First-principles data

According to DFT (r2SCAN), Sc3RhAl2 [P4/mmm, #123] has an absorption of a small sphere in water (400 to 700 nm) of 16 μm²/μm³ and an absorption of a small sphere in water (700 to 1350 nm) of 4.4 μm²/μm³.

At the DFT (r2SCAN) level, Sr2RhAu [P21/m, #11] shows an absorption of a small sphere in water (400 to 700 nm) of 20 μm²/μm³ and an absorption of a small sphere in water (700 to 1350 nm) of 6.2 μm²/μm³.

According to DFT (r2SCAN), Ti5Ga [P-62m, #189] has an absorption of a small sphere in water (400 to 700 nm) of 13 μm²/μm³ and an absorption of a small sphere in water (700 to 1350 nm) of 3.6 μm²/μm³.

According to DFT (r2SCAN), Ti6ZnAs2 [P-62m, #189] has an absorption of a small sphere in water (400 to 700 nm) of 15 μm²/μm³ and an absorption of a small sphere in water (700 to 1350 nm) of 4.2 μm²/μm³.

At the DFT (r2SCAN) level, BaCuIn6 [P4/mmm, #123] shows an absorption of a small sphere in water (400 to 700 nm) of 12 μm²/μm³ and an absorption of a small sphere in water (700 to 1350 nm) of 4.5 μm²/μm³.

According to DFT (r2SCAN), YScInGa [F-43m, #216] has an absorption of a small sphere in water (400 to 700 nm) of 13 μm²/μm³ and an absorption of a small sphere in water (700 to 1350 nm) of 3.8 μm²/μm³.

According to DFT (r2SCAN), Y3Ge2 [P4/mbm, #127] has an absorption of a small sphere in water (400 to 700 nm) of 16 μm²/μm³ and an absorption of a small sphere in water (700 to 1350 nm) of 6.0 μm²/μm³.

According to DFT (r2SCAN), Sr2AgGa5 [Cmcm, #63] has an absorption of a small sphere in water (400 to 700 nm) of 14 μm²/μm³ and an absorption of a small sphere in water (700 to 1350 nm) of 4.8 μm²/μm³.

According to DFT (r2SCAN), MgAg4Ga3 [C2/m, #12] has an absorption of a small sphere in water (400 to 700 nm) of 13 μm²/μm³ and an absorption of a small sphere in water (700 to 1350 nm) of 1.7 μm²/μm³.

According to DFT (r2SCAN), FeB-type YCu has an absorption of a small sphere in water (400 to 700 nm) of 25 μm²/μm³ and an absorption of a small sphere in water (700 to 1350 nm) of 5.8 μm²/μm³.

At the DFT (r2SCAN) level, ScPd2Zn10 [Fmmm, #69] shows an absorption of a small sphere in water (400 to 700 nm) of 16 μm²/μm³ and an absorption of a small sphere in water (700 to 1350 nm) of 3.5 μm²/μm³.

According to DFT (r2SCAN), ZrTi2InB [P4/mmm, #123] has an absorption of a small sphere in water (400 to 700 nm) of 10 μm²/μm³ and an absorption of a small sphere in water (700 to 1350 nm) of 3.3 μm²/μm³.

According to DFT (r2SCAN), Pd8Zn2Si [Immm] has an absorption of a small sphere in water (400 to 700 nm) of 18 μm²/μm³ and an absorption of a small sphere in water (700 to 1350 nm) of 4.4 μm²/μm³.

According to DFT (r2SCAN), Ca4Pd2N [I4/mmm, #139] has an absorption of a small sphere in water (400 to 700 nm) of 20 μm²/μm³ and an absorption of a small sphere in water (700 to 1350 nm) of 4.6 μm²/μm³.

At the DFT (r2SCAN) level, Y3Al2Si4 [C2/m] shows an absorption of a small sphere in water (400 to 700 nm) of 17 μm²/μm³ and an absorption of a small sphere in water (700 to 1350 nm) of 4.2 μm²/μm³.

According to DFT (r2SCAN), ScAg4In [P6/mmm] has an absorption of a small sphere in water (400 to 700 nm) of 24 μm²/μm³ and an absorption of a small sphere in water (700 to 1350 nm) of 4.3 μm²/μm³.

According to DFT (r2SCAN), Y2Pt3CuGe4 [P-4m2, #115] has an absorption of a small sphere in water (400 to 700 nm) of 21 μm²/μm³ and an absorption of a small sphere in water (700 to 1350 nm) of 6.7 μm²/μm³.

At the DFT (r2SCAN) level, CaAgAuZn2 [Imm2, #44] shows an absorption of a small sphere in water (400 to 700 nm) of 24 μm²/μm³ and an absorption of a small sphere in water (700 to 1350 nm) of 3.0 μm²/μm³.

At the DFT (r2SCAN) level, Hf2WIn [P4/mmm, #123] shows an absorption of a small sphere in water (400 to 700 nm) of 8.9 μm²/μm³ and an absorption of a small sphere in water (700 to 1350 nm) of 4.6 μm²/μm³.

At the DFT (r2SCAN) level, Y3Pt2CuIn3 [P-62m] shows an absorption of a small sphere in water (400 to 700 nm) of 17 μm²/μm³ and an absorption of a small sphere in water (700 to 1350 nm) of 4.7 μm²/μm³.

At the DFT (r2SCAN) level, Ba2Au3Al5 [Ibam] shows an absorption of a small sphere in water (400 to 700 nm) of 23 μm²/μm³ and an absorption of a small sphere in water (700 to 1350 nm) of 5.3 μm²/μm³.

According to r2SCAN+rVV10, PtSnBi3 [C2/m] has an absorption of a small sphere in water (400 to 700 nm) of 11 μm²/μm³ and an absorption of a small sphere in water (700 to 1350 nm) of 3.2 μm²/μm³.

At the DFT (r2SCAN) level, SrZrIr2Al [I-4m2, #119] shows an absorption of a small sphere in water (400 to 700 nm) of 14 μm²/μm³ and an absorption of a small sphere in water (700 to 1350 nm) of 6.7 μm²/μm³.

At the DFT (r2SCAN) level, Sc5Co4Si10 [P4/mbm, #127] shows an absorption of a small sphere in water (400 to 700 nm) of 14 μm²/μm³ and an absorption of a small sphere in water (700 to 1350 nm) of 5.4 μm²/μm³.

At the r2SCAN+rVV10 level, CaIn2Bi [I-4m2, #119] shows an absorption of a small sphere in water (400 to 700 nm) of 13 μm²/μm³ and an absorption of a small sphere in water (700 to 1350 nm) of 3.0 μm²/μm³.

At the DFT (r2SCAN) level, ZrNi9Zn2 [P4/mmm] shows an absorption of a small sphere in water (400 to 700 nm) of 15 μm²/μm³ and an absorption of a small sphere in water (700 to 1350 nm) of 3.0 μm²/μm³.

At the r2SCAN+rVV10 level, CuNiTe2 [P-4m2] shows an absorption of a small sphere in water (400 to 700 nm) of 33 μm²/μm³ and an absorption of a small sphere in water (700 to 1350 nm) of 7.2 μm²/μm³.

At the DFT (r2SCAN) level, LaYCuGa [F-43m, #216] shows an absorption of a small sphere in water (400 to 700 nm) of 16 μm²/μm³ and an absorption of a small sphere in water (700 to 1350 nm) of 5.6 μm²/μm³.

According to DFT (r2SCAN), CuAuF4 [I4/mcm, #140] has an absorption of a small sphere in water (400 to 700 nm) of 8.9 μm²/μm³ and an absorption of a small sphere in water (700 to 1350 nm) of 16 μm²/μm³.

At the DFT (r2SCAN) level, Pd3PtCu3 [R-3, #148] shows an absorption of a small sphere in water (400 to 700 nm) of 17 μm²/μm³ and an absorption of a small sphere in water (700 to 1350 nm) of 3.6 μm²/μm³.

At the r2SCAN+rVV10 level, LaAcTh2As4 [P2/m] shows an absorption of a small sphere in water (400 to 700 nm) of 8.4 μm²/μm³ and an absorption of a small sphere in water (700 to 1350 nm) of 16 μm²/μm³.

According to DFT (r2SCAN), Pd2Si [P-62m] has an absorption of a small sphere in water (400 to 700 nm) of 13 μm²/μm³ and an absorption of a small sphere in water (700 to 1350 nm) of 5.8 μm²/μm³.